First-principles data

diamond cubic Si (Fd-3m), Ni on Si's site
functional: DD-RSH-CAM
minimum Ni–Si interatomic distance in charge state +1: 2.41 Å
off-center displacement of Ni (charge state +1): 0.17 Å